Calculated properties

Task: estimate the r²SCAN+rVV10 result for a free-standing (100) film of 6 cation layers cut from polar orthorhombic (Pca21) HfO2 (polar axis c, at -1.5% biaxial strain, bare) (remark: not checked against measurements).
Answer: γ_surf (mean of both faces, relative to the equally strained crystal) 2.01 J/m^2, E_rel (ref. bulk m-phase, P21/c, at zero strain) 579.5 meV per cation, ΔE_bulk of the parent crystal at the same strain vs. the strain-free m-phase (P21/c) 65.9 meV per cation and absolute vacuum-level difference between the two surfaces 0.00 eV

Task: estimate the r²SCAN+rVV10 result for a free-standing (110) film of 12 cation layers cut from polar orthorhombic (Pca21) ZrO2 (polar axis c, bare) (remark: not checked against measurements).
Answer: γ_surf (mean of both faces) 1.89 J/m^2, energy above the bulk monoclinic (P21/c) polymorph 399.9 meV per cation, E(parent bulk) − E(monoclinic P21/c bulk) 34.8 meV per cation and absolute vacuum-level difference between the two surfaces 0.01 eV

Q: What does one-shot HSE06 on r²SCAN+rVV10 orbitals and geometries give for an isolated slab with 8 metal-atom layers built from bulk P21/c Hf₀.₅Zr₀.₅O₂ in the (111) orientation (bare, with alternating planes of hafnium and zirconium) (remark: not checked against measurements)?
A: The γ_surf (mean of both faces) is 1.29 J/m^2 and the energy above the bulk monoclinic (P21/c) polymorph is 247.2 meV per cation.